Al(CH3CH(CH2)CH3)3Cl adsorbed on Al/Rh-terminated RhAl(110); rev-vdW-DF2 (remark: this method missed its lab check); reaction energy to form it from solid aluminum and gaseous CH₄, HCl and H₂: 5.18 eV
nitrogen incorporated in place of oxygen in an amorphous Ga-Zn-O network (Ga-to-Zn ratio of 1 to 5), Fermi level at the conduction band edge, reference states ½N₂ and ½O₂, oxygen site with original nearest neighbors Ga (1.80 Å) and Zn (1.89, 1.98 Å); DFT-r2SCAN (remark: a learned potential made the glass; not checked against measurements, and a related check on crystals missed; a single hole may be bound too weakly; one site in one model); ΔEf (charge 0): 4.36 eV
COOH adsorbed on Rh(211); optB88-vdW//rev-vdW-DF2 (remark: the same calculation in rev-vdW-DF2 missed its lab check); formation energy referenced to gas-phase H₂O, CH₄ and H₂: 0.89 eV
interstitial F in amorphous In-Ga-Zn oxide (In:Ga:Zn = 1:4:1), at a site where it rests at charge -1 as a fluoride ion, with F bonded to Ga at 1.98 Å, In at 2.20 Å, Ga at 2.32 Å, Fermi level at the conduction band minimum, against ½F2; HISS (remark: a learned potential made the glass; not checked against measurements; one site in one model; includes a lasting rearrangement of the glass); ΔEf (charge -1): -4.22 eV
MoH(CO)/Mo(110); rev-vdW-DF2 (remark: this method missed its lab check); reaction energy to form it from solid molybdenum and gaseous CH₄, H₂O and H₂: 0.83 eV
oxygen interstitial defect in amorphous In-Ga-Zn oxide of metal composition In:Ga:Zn = 1:3:6, at a site where it rests at charge 0 as a peroxide ion, with O bonded to Zn at 2.04 Å, In at 2.27 Å, Zn at 2.34 Å, and O bonded to Zn at 1.99 Å, Zn at 2.12 Å, Fermi level at the conduction band minimum, against ½O2; DFT-HSE06 (remark: a learned potential made the glass; not checked against measurements, and a related check on crystals missed; one site in one model); ΔEf (charge 0): 1.01 eV; ΔEf (charge -2): -1.13 eV
Cl on O's site in amorphous In-Ga-Zn oxide (In:Ga:Zn = 1:2:1), at an O site originally bonded to Zn at 1.99 Å, In at 2.16 Å, Ga at 2.18 Å, In at 2.23 Å, Fermi level at the conduction band minimum, against ½Cl2 and ½O2; DFT-HSE06 (remark: a learned potential made the glass; not checked against measurements; one site in one model; includes a lasting rearrangement of the glass); ΔEf (charge -1): 2.14 eV
CH2N adsorbed on Ni-terminated δ-Ni2Si(100) (axes b < a < c); optB88-vdW//rev-vdW-DF2 (remark: the same calculation in rev-vdW-DF2 missed its lab check); formation energy referenced to gas-phase CH₄, NH₃ and H₂: 1.31 eV